Relaxed structures from a DFT study of the etch step (*Ge)(*GeH)2GeH + HF(g) + H2O(g) → (*GeH)2GeHF + *GeH + H2O(g) (HF breaking the Ge-Ge back bond, with H2O as the proton's relay) on Ge(110), with one H on each top Ge atom

They can include metastable forms, forms that only their symmetry keeps from distorting, and reference structures, such as a clean host or a free molecule. Many lattices were held, and may come from another functional. Learned potentials proposed many of the starting structures, and made any amorphous part.

A slab (1 F, 60 Ge, 27 H and 1 O atoms), relaxed in r2SCAN+rVV10 with the first 24 atoms held:
89
Lattice="11.9997 0 0 0 11.3135 0 0 0 27.5" pbc="T T F"
H 2 0.518 6
H 6 0.518 6
H 10 0.518 6
H 0 3.724 6
H 4 3.724 6
H 8 3.724 6
H 2 6.175 6
H 6 6.175 6
H 10 6.175 6
H 0 9.381 6
H 4 9.381 6
H 8 9.381 6
Ge 2 1.414 7.253
Ge 6 1.414 7.253
Ge 10 1.414 7.253
Ge 0 2.828 7.253
Ge 4 2.828 7.253
Ge 8 2.828 7.253
Ge 2 7.071 7.253
Ge 6 7.071 7.253
Ge 10 7.071 7.253
Ge 0 8.485 7.253
Ge 4 8.485 7.253
Ge 8 8.485 7.253
Ge 2 0 9.237
Ge 5.999 0.001 9.24
Ge 9.999 0.001 9.238
Ge 0.002 4.243 9.238
Ge 4 4.244 9.235
Ge 8.001 4.244 9.235
Ge 2.001 5.658 9.238
Ge 6 5.656 9.233
Ge 10.001 5.657 9.238
Ge 0 9.902 9.235
Ge 4 9.902 9.237
Ge 8 9.902 9.237
Ge 1.995 1.409 11.234
Ge 5.993 1.409 11.239
Ge 9.993 1.408 11.238
Ge 3.993 2.829 11.231
Ge 7.994 2.827 11.229
Ge 11.995 2.826 11.231
Ge 2 7.07 11.235
Ge 5.996 7.068 11.225
Ge 9.997 7.07 11.234
Ge 4 8.491 11.235
Ge 7.995 8.486 11.233
Ge 11.998 8.487 11.23
Ge 5.995 -0.001 13.242
Ge 3.993 4.24 13.23
Ge 7.983 4.243 13.226
Ge 11.996 4.235 13.232
Ge 9.992 5.644 13.224
Ge 1.994 5.657 13.233
Ge 5.987 5.666 13.224
Ge 3.998 9.892 13.245
Ge 7.988 9.886 13.244
Ge 11.995 9.899 13.229
Ge 1.999 11.311 13.233
Ge 9.989 11.306 13.237
Ge 1.997 1.423 15.213
Ge 5.991 1.424 15.221
Ge 9.995 1.425 15.215
Ge 3.994 2.814 15.211
Ge 7.991 2.809 15.201
Ge 11.998 2.809 15.212
Ge 1.998 7.082 15.213
Ge 5.976 7.078 15.212
Ge 9.997 7.088 15.188
Ge 0.001 8.472 15.206
Ge 3.99 8.478 15.237
Ge 7.982 8.457 15.23
H 5.95 6.1 16.412
H 1.997 0.519 16.471
H 5.997 0.526 16.474
H 9.986 0.526 16.476
H 3.99 3.718 16.469
H 7.995 3.722 16.462
H 11.994 3.716 16.468
H 1.982 6.173 16.467
H 10.021 6.173 16.452
H 3.992 9.38 16.489
H 8.004 9.361 16.484
H 11.987 9.375 16.465
H 7.656 5.665 17.891
H 8.749 6.693 18.168
F 6.046 8.215 18.245
H 6.729 7.561 18.371
O 7.877 6.408 18.467

A slab (1 F, 60 Ge, 27 H and 1 O atoms), relaxed in r2SCAN+rVV10 with the first 24 atoms held:
89
Lattice="11.9997 0 0 0 11.3135 0 0 0 27.5" pbc="T T F"
H 2 0.518 6
H 6 0.518 6
H 10 0.518 6
H 0 3.724 6
H 4 3.724 6
H 8 3.724 6
H 2 6.175 6
H 6 6.175 6
H 10 6.175 6
H 0 9.381 6
H 4 9.381 6
H 8 9.381 6
Ge 2 1.414 7.253
Ge 6 1.414 7.253
Ge 10 1.414 7.253
Ge 0 2.828 7.253
Ge 4 2.828 7.253
Ge 8 2.828 7.253
Ge 2 7.071 7.253
Ge 6 7.071 7.253
Ge 10 7.071 7.253
Ge 0 8.485 7.253
Ge 4 8.485 7.253
Ge 8 8.485 7.253
Ge 2.005 0.001 9.237
Ge 9.994 0 9.237
Ge 4 4.235 9.244
Ge 7.995 4.237 9.242
Ge 11.998 4.247 9.238
Ge 5.997 5.647 9.227
Ge 2.003 5.658 9.24
Ge 9.994 5.657 9.239
Ge 0 9.91 9.23
Ge 4.007 9.905 9.23
Ge 7.991 9.905 9.23
Ge 5.999 0.017 9.263
Ge 2.009 1.413 11.234
Ge 9.988 1.414 11.233
Ge -0.001 2.813 11.22
Ge 4.035 2.793 11.221
Ge 7.963 2.795 11.22
Ge 2 7.089 11.228
Ge 5.997 7.084 11.2
Ge 9.997 7.09 11.227
Ge 4.006 8.508 11.234
Ge 7.99 8.506 11.234
Ge 11.998 8.501 11.225
Ge 6 1.326 11.345
Ge 0 4.205 13.226
Ge 4.003 4.244 13.189
Ge 8 4.246 13.189
Ge 1.989 5.64 13.199
Ge 10.014 5.643 13.2
Ge 6.001 5.657 13.185
Ge 0 9.928 13.216
Ge 4.13 9.982 13.193
Ge 7.871 9.982 13.192
Ge 2.046 11.283 13.211
Ge 9.952 11.284 13.211
Ge 6.001 0.264 13.608
Ge 3.973 8.424 15.073
Ge 8.026 8.423 15.074
Ge 2.031 1.382 15.198
Ge 9.973 1.387 15.197
Ge 0.003 2.763 15.208
Ge 1.964 7.059 15.182
Ge 5.999 7.057 15.182
Ge 10.036 7.061 15.184
Ge 0.001 8.491 15.18
Ge 3.817 3.05 15.308
Ge 8.185 3.052 15.309
H 3.253 4.122 16.289
H 8.748 4.123 16.292
Ge 6 2.729 16.352
H 5.998 6.146 16.443
H 3.919 9.295 16.405
H 8.082 9.295 16.406
H 2.063 0.508 16.479
H 9.943 0.511 16.477
H 0.007 3.661 16.472
H 1.986 6.212 16.477
H 10.016 6.212 16.478
H 0.005 9.36 16.465
H 5.185 9.701 16.943
H 6.818 9.703 16.944
F 6.004 1.145 17.326
H 5.999 11.115 17.305
O 6.001 10.071 17.406
H 6.001 3.616 17.623

A slab (1 F, 60 Ge, 27 H and 1 O atoms), relaxed in r2SCAN+rVV10 with the first 24 atoms held:
89
Lattice="11.9997 0 0 0 11.3135 0 0 0 27.5" pbc="T T F"
H 2 0.518 6
H 6 0.518 6
H 10 0.518 6
H 0 3.724 6
H 4 3.724 6
H 8 3.724 6
H 2 6.175 6
H 6 6.175 6
H 10 6.175 6
H 0 9.381 6
H 4 9.381 6
H 8 9.381 6
Ge 2 1.414 7.253
Ge 6 1.414 7.253
Ge 10 1.414 7.253
Ge 0 2.828 7.253
Ge 4 2.828 7.253
Ge 8 2.828 7.253
Ge 2 7.071 7.253
Ge 6 7.071 7.253
Ge 10 7.071 7.253
Ge 0 8.485 7.253
Ge 4 8.485 7.253
Ge 8 8.485 7.253
Ge 2.006 0.003 9.237
Ge 9.994 0.002 9.237
Ge 0.001 4.245 9.233
Ge 4 4.24 9.242
Ge 7.999 4.244 9.238
Ge 1.999 5.658 9.237
Ge 5.998 5.65 9.23
Ge 10.003 5.658 9.237
Ge 0.001 9.912 9.229
Ge 4.004 9.902 9.234
Ge 7.996 9.901 9.231
Ge 6 0.008 9.259
Ge 2.009 1.416 11.234
Ge 9.993 1.418 11.232
Ge 0.001 2.818 11.22
Ge 4.02 2.813 11.232
Ge 7.983 2.817 11.227
Ge 1.992 7.082 11.225
Ge 5.993 7.079 11.207
Ge 10.013 7.087 11.221
Ge 0.003 8.512 11.228
Ge 3.996 8.493 11.231
Ge 7.999 8.484 11.22
Ge 6.003 1.375 11.303
Ge 0.001 4.21 13.224
Ge 4.003 4.261 13.202
Ge 7.994 4.273 13.192
Ge 1.984 5.65 13.206
Ge 5.995 5.685 13.212
Ge 10.02 5.653 13.2
Ge 0.005 9.94 13.224
Ge 4.091 9.929 13.204
Ge 7.908 9.94 13.174
Ge 2.054 11.293 13.213
Ge 9.954 11.293 13.209
Ge 5.995 0.172 13.451
Ge 8.035 8.43 15.098
Ge 2.034 1.387 15.208
Ge 9.954 1.398 15.198
Ge 11.998 2.766 15.205
Ge 1.99 7.078 15.175
Ge 5.986 7.107 15.2
Ge 10.046 7.076 15.176
Ge 0.016 8.494 15.178
Ge 3.971 8.478 15.169
Ge 3.8 3.084 15.338
Ge 8.193 3.102 15.327
H 6.087 11.272 15.461
H 3.167 4.159 16.271
H 8.835 4.17 16.263
Ge 6.001 3.012 16.434
H 8.107 9.311 16.415
H 2.057 0.51 16.484
H 9.917 0.518 16.476
H 11.993 3.664 16.468
H 1.96 6.215 16.46
H 6.018 6.192 16.452
H 10.032 6.224 16.467
H 3.911 9.331 16.459
H 0.008 9.366 16.46
H 6.976 10.334 16.515
O 6.146 10.878 16.459
H 6.166 0.389 17.084
H 5.997 4.139 17.486
F 6.055 1.634 17.679

A slab (1 F, 60 Ge, 27 H and 1 O atoms), relaxed in r2SCAN+rVV10 with the first 24 atoms held:
89
Lattice="11.9997 0 0 0 11.3135 0 0 0 27.5" pbc="T T F"
H 2 0.518 6
H 6 0.518 6
H 10 0.518 6
H 0 3.724 6
H 4 3.724 6
H 8 3.724 6
H 2 6.175 6
H 6 6.175 6
H 10 6.175 6
H 0 9.381 6
H 4 9.381 6
H 8 9.381 6
Ge 2 1.414 7.253
Ge 6 1.414 7.253
Ge 10 1.414 7.253
Ge 0 2.828 7.253
Ge 4 2.828 7.253
Ge 8 2.828 7.253
Ge 2 7.071 7.253
Ge 6 7.071 7.253
Ge 10 7.071 7.253
Ge 0 8.485 7.253
Ge 4 8.485 7.253
Ge 8 8.485 7.253
Ge 9.995 0.002 9.238
Ge 0 4.243 9.238
Ge 4.003 4.246 9.241
Ge 7.998 4.245 9.243
Ge 1.999 5.66 9.237
Ge 6.001 5.66 9.24
Ge 10.001 5.66 9.238
Ge 3.999 9.892 9.241
Ge 8.003 9.896 9.237
Ge 11.997 9.907 9.232
Ge 2.005 11.309 9.234
Ge 6 11.301 9.225
Ge 2.011 1.405 11.231
Ge 6.001 1.381 11.221
Ge 9.99 1.413 11.235
Ge 0.005 2.807 11.22
Ge 4.015 2.814 11.23
Ge 7.983 2.817 11.236
Ge 1.988 7.081 11.227
Ge 6.001 7.078 11.234
Ge 10.01 7.074 11.232
Ge 3.998 8.49 11.249
Ge 8.004 8.49 11.242
Ge 11.998 8.511 11.236
Ge 2.028 0.002 13.236
Ge 9.977 0.004 13.235
Ge 0.005 4.188 13.224
Ge 7.976 4.249 13.222
Ge 4.006 4.261 13.202
Ge 1.981 5.637 13.196
Ge 10.016 5.608 13.189
Ge 5.994 5.693 13.248
Ge 0.002 9.928 13.241
Ge 5.999 11.283 13.214
Ge 4.004 9.879 13.267
Ge 8.001 9.883 13.259
H 5.996 0.947 14.406
Ge 2.04 1.406 15.231
Ge 9.954 1.403 15.233
Ge 11.997 2.765 15.22
Ge 10.048 7.015 15.156
Ge 1.988 7.053 15.168
Ge 8.064 8.394 15.195
Ge 0.004 8.454 15.174
Ge 3.811 3.096 15.339
Ge 5.993 7.109 15.252
Ge 3.964 8.458 15.251
Ge 8.158 3.067 15.36
H 3.167 4.182 16.248
H 8.793 4.154 16.275
H 1.919 6.174 16.44
H 10.087 6.152 16.439
O 6.052 10.466 16.432
H 2.067 0.507 16.49
H 9.943 0.497 16.489
Ge 5.974 2.925 16.487
H 11.998 3.687 16.465
H 6.006 6.16 16.478
H 8.287 9.214 16.494
H 3.804 9.306 16.523
H 11.982 9.318 16.459
H 6.875 10.219 16.868
H 5.805 11.298 16.871
H 5.992 4.065 17.526
F 5.888 1.528 17.6

A slab (1 F, 60 Ge, 27 H and 1 O atoms), relaxed in r2SCAN+rVV10 with the first 24 atoms held:
89
Lattice="11.9997 0 0 0 11.3135 0 0 0 27.5" pbc="T T F"
H 2 0.518 6
H 6 0.518 6
H 10 0.518 6
H 0 3.724 6
H 4 3.724 6
H 8 3.724 6
H 2 6.175 6
H 6 6.175 6
H 10 6.175 6
H 0 9.381 6
H 4 9.381 6
H 8 9.381 6
Ge 2 1.414 7.253
Ge 6 1.414 7.253
Ge 10 1.414 7.253
Ge 0 2.828 7.253
Ge 4 2.828 7.253
Ge 8 2.828 7.253
Ge 2 7.071 7.253
Ge 6 7.071 7.253
Ge 10 7.071 7.253
Ge 0 8.485 7.253
Ge 4 8.485 7.253
Ge 8 8.485 7.253
Ge 2.002 0.003 9.24
Ge 6 -0.001 9.236
Ge 10.002 -0.001 9.238
Ge 3.998 4.242 9.239
Ge 7.998 4.244 9.235
Ge 11.998 4.244 9.236
Ge 1.999 5.655 9.237
Ge 5.998 5.654 9.236
Ge 9.999 5.656 9.238
Ge 0.004 9.902 9.236
Ge 4 9.901 9.235
Ge 8 9.9 9.235
Ge 1.999 1.411 11.238
Ge 5.998 1.409 11.231
Ge 10 1.41 11.235
Ge -0.001 2.829 11.231
Ge 4 2.828 11.238
Ge 7.999 2.826 11.228
Ge 2.001 7.06 11.238
Ge 5.995 7.062 11.235
Ge 10.002 7.068 11.235
Ge 0.002 8.483 11.231
Ge 3.998 8.482 11.226
Ge 7.997 8.478 11.225
Ge 1.997 0 13.236
Ge 7.999 4.238 13.227
Ge 11.997 4.232 13.235
Ge 2.003 5.64 13.233
Ge 5.992 5.644 13.232
Ge 9.999 5.652 13.233
Ge 0 9.893 13.23
Ge 3.993 9.891 13.224
Ge 7.995 9.9 13.214
Ge 5.992 11.309 13.224
Ge 10 11.309 13.233
Ge 3.999 4.214 13.256
Ge 1.997 1.401 15.233
Ge 6.012 1.411 15.203
Ge 10.003 1.423 15.211
Ge 0.009 2.803 15.213
Ge 4.001 2.779 15.242
Ge 8.002 2.807 15.2
Ge 1.995 7.073 15.207
Ge 5.981 7.071 15.212
Ge 10.004 7.08 15.213
Ge 0.002 8.469 15.212
Ge 3.986 8.468 15.206
Ge 7.99 8.451 15.177
H 6.063 0.498 16.441
H 7.998 9.376 16.438
H 1.97 0.485 16.474
H 9.992 0.515 16.468
H 4.014 3.691 16.491
H 7.994 3.709 16.46
H 11.997 3.713 16.467
H 1.998 6.174 16.469
H 6.001 6.176 16.476
H 9.984 6.181 16.475
H 0.002 9.37 16.472
H 3.974 9.381 16.453
H 6.51 9.642 17.627
F 4.047 0.14 18.167
H 4.75 10.817 18.256
O 5.961 9.734 18.42
H 6.576 9.97 19.123

A slab (1 F, 60 Ge, 27 H and 1 O atoms), relaxed in r2SCAN+rVV10 with the first 24 atoms held:
89
Lattice="11.9997 0 0 0 11.3135 0 0 0 27.5" pbc="T T F"
H 2 0.518 6
H 6 0.518 6
H 10 0.518 6
H 0 3.724 6
H 4 3.724 6
H 8 3.724 6
H 2 6.175 6
H 6 6.175 6
H 10 6.175 6
H 0 9.381 6
H 4 9.381 6
H 8 9.381 6
Ge 2 1.414 7.253
Ge 6 1.414 7.253
Ge 10 1.414 7.253
Ge 0 2.828 7.253
Ge 4 2.828 7.253
Ge 8 2.828 7.253
Ge 2 7.071 7.253
Ge 6 7.071 7.253
Ge 10 7.071 7.253
Ge 0 8.485 7.253
Ge 4 8.485 7.253
Ge 8 8.485 7.253
Ge 2.001 0.001 9.238
Ge 6.001 -0.001 9.236
Ge 10 0.001 9.239
Ge 3.999 4.246 9.235
Ge 7.998 4.245 9.235
Ge 11.997 4.244 9.236
Ge 1.998 5.656 9.237
Ge 5.999 5.658 9.241
Ge 9.998 5.658 9.239
Ge 0.001 9.902 9.237
Ge 4.001 9.901 9.234
Ge 8.001 9.901 9.235
Ge 2 1.417 11.232
Ge 5.999 1.41 11.232
Ge 9.996 1.412 11.236
Ge 4.003 2.833 11.233
Ge 7.996 2.832 11.233
Ge 11.996 2.828 11.232
Ge 2 7.065 11.233
Ge 6.002 7.068 11.24
Ge 9.999 7.067 11.236
Ge 0 8.485 11.232
Ge 4.001 8.484 11.226
Ge 8 8.488 11.232
Ge 4.007 4.245 13.234
Ge 7.995 4.245 13.235
Ge 11.998 4.237 13.231
Ge 1.999 5.648 13.23
Ge 9.998 5.656 13.236
Ge 4.002 9.895 13.222
Ge 7.998 9.892 13.235
Ge 11.997 9.892 13.235
Ge 2 11.305 13.221
Ge 6.001 11.311 13.227
Ge 9.997 11.309 13.231
Ge 6.001 5.676 13.257
Ge 2.006 1.437 15.188
Ge 6.009 1.415 15.206
Ge 9.997 1.416 15.214
Ge 4.018 2.813 15.211
Ge 8.001 2.809 15.209
Ge 11.993 2.809 15.213
Ge 1.996 7.072 15.205
Ge 5.999 7.112 15.241
Ge 9.99 7.084 15.214
Ge 3.982 8.472 15.202
Ge 8.004 8.489 15.232
Ge 11.997 8.459 15.21
H 2.003 0.514 16.45
H 3.922 9.39 16.445
H 6.016 0.505 16.45
H 9.999 0.513 16.472
H 0.006 3.709 16.474
H 4.008 3.705 16.477
H 7.995 3.706 16.472
H 2.001 6.17 16.465
H 5.988 6.197 16.489
H 10.003 6.174 16.468
H 0.011 9.364 16.469
H 8.037 9.404 16.474
H 3.539 0.159 17.631
F 5.959 9.629 18.165
H 5.259 10.266 18.268
O 4.043 0.028 18.447
H 3.393 11.052 19.097

A slab (1 F, 60 Ge and 25 H atoms), relaxed in r2SCAN+rVV10 with the first 24 atoms held:
86
Lattice="11.9997 0 0 0 11.3135 0 0 0 27.5" pbc="T T F"
H 2 0.518 6
H 6 0.518 6
H 10 0.518 6
H 0 3.724 6
H 4 3.724 6
H 8 3.724 6
H 2 6.175 6
H 6 6.175 6
H 10 6.175 6
H 0 9.381 6
H 4 9.381 6
H 8 9.381 6
Ge 2 1.414 7.253
Ge 6 1.414 7.253
Ge 10 1.414 7.253
Ge 0 2.828 7.253
Ge 4 2.828 7.253
Ge 8 2.828 7.253
Ge 2 7.071 7.253
Ge 6 7.071 7.253
Ge 10 7.071 7.253
Ge 0 8.485 7.253
Ge 4 8.485 7.253
Ge 8 8.485 7.253
Ge 2.001 0.002 9.239
Ge 10.002 0.001 9.238
Ge 3.997 4.244 9.242
Ge 8 4.244 9.242
Ge 11.998 4.242 9.237
Ge 1.996 5.658 9.239
Ge 5.998 5.654 9.236
Ge 10.001 5.658 9.24
Ge 0.002 9.901 9.237
Ge 3.998 9.898 9.236
Ge 8.005 9.899 9.236
Ge 6.001 11.306 9.225
Ge 2.001 1.413 11.237
Ge 6.001 1.412 11.206
Ge 10.001 1.412 11.236
Ge 0 2.832 11.238
Ge 4.002 2.827 11.24
Ge 8 2.827 11.24
Ge 1.993 7.063 11.24
Ge 5.999 7.064 11.231
Ge 10.008 7.064 11.241
Ge 0.001 8.496 11.242
Ge 3.995 8.477 11.228
Ge 8.004 8.475 11.226
Ge 6.001 11.25 13.14
Ge 2.014 0.008 13.239
Ge 9.987 0.006 13.236
Ge 0.001 4.228 13.249
Ge 4.012 4.234 13.245
Ge 7.99 4.234 13.244
Ge 2.003 5.649 13.241
Ge 9.999 5.648 13.24
Ge 6.001 5.662 13.234
Ge 0.001 9.916 13.242
Ge 3.989 9.875 13.232
Ge 8.012 9.874 13.228
H 6.004 0.872 14.375
Ge 2.027 1.418 15.23
Ge 9.975 1.416 15.228
Ge 0.001 2.781 15.22
Ge 1.993 7.087 15.218
Ge 5.999 7.074 15.222
Ge 10.005 7.087 15.216
Ge -0.001 8.481 15.211
Ge 4.001 8.463 15.222
Ge 7.997 8.462 15.217
Ge 3.89 2.992 15.349
Ge 8.113 2.991 15.348
Ge 6.002 2.226 16.33
H 3.446 4.06 16.381
H 8.558 4.06 16.379
H 2.022 0.501 16.478
H 9.98 0.499 16.476
H 11.999 3.688 16.475
H 1.975 6.197 16.483
H 5.999 6.154 16.467
H 10.023 6.199 16.483
H -0.001 9.379 16.472
H 4.006 9.385 16.466
H 7.994 9.385 16.461
H 6.002 0.752 16.774
F 6.003 3.099 17.869
